DFT results

Crystal  Symmetry  System  Functional  Remark  Result
monoclinic HfO₂  -  S–Al defect pair (S_O–Al_Hf), charge 0, spin 1/2, on the O site with 3 Hf at a mean 2.08 Å, about C1 symmetry, nucleus: O with 3 Hf at 2.09 to 2.12 Å, 3.04 Å from the atom with the most spin  r2SCAN on HSE06 geometries  this charge is never the stable one  quadrupolar coupling constant χ of oxygen-17 1.53 MHz; N↑ − N↓ in the atom's Voronoi cell 0.023 electrons
monoclinic ZrO₂  -  Ti–La defect pair (Ti_Zr–La_Zr), charge 0, spin 1/2, about C1 symmetry, nucleus: O with 3 Zr at 2.05 to 2.18 Å, 2.71 Å from the atom with the most spin  r2SCAN on HSE06 geometries  a lower, rearranged state exists  quadrupolar coupling constant χ of oxygen-17 -0.48 MHz; N↑ − N↓ in the atom's Voronoi cell 0.025 electrons
ordered Hf₀.₅Zr₀.₅O₂  Pc, monoclinic  vacancy–W defect pair (V_O–W_Hf), polar orthorhombic phase, Hf and Zr in alternate (001) planes, charge +3, spin 1/2, on the O site with 2 Hf and 2 Zr at a mean 2.19 Å, about C1 symmetry, nucleus: O with 1 W at 1.98 Å and 2 Zr at 2.08 to 2.21 Å, 1.98 Å from the atom with the most spin  DD-PBE0 on HSE06 geometries  the sign means little, as η is near 1  quadrupolar coupling constant χ of oxygen-17 2.77 MHz
monoclinic Ga₂O₃  -  Ag substitutional on Ga (Ag_Ga), charge -1, spin 1/2, on the Ga site with 6 O at a mean 2.00 Å, about C1 symmetry, nucleus: O with 2 Ga at 1.80 Å and 1 Ag at 2.08 Å, 2.08 Å from the atom with the most spin  r2SCAN on HSE06 geometries  -  quadrupolar coupling constant χ of oxygen-17 7.02 MHz; N↑ − N↓ in the atom's Voronoi cell 0.102 electrons
θ-Al₂O₃  C2/m, monoclinic  N–N defect pair (N_O–N_O), charge +1, spin 1/2, on the O site with 3 Al at a mean 1.79 Å and the O site with 3 Al at a mean 1.79 Å, about C2h symmetry, nucleus: O with 4 Al at 1.76 to 2.00 Å, 2.61 Å from the atom with the most spin, mean of 4 alike  r2SCAN on HSE06 geometries  this charge is never the stable one  quadrupolar coupling constant χ of oxygen-17 1.26 MHz; N↑ − N↓ in the atom's Voronoi cell 0.002 electrons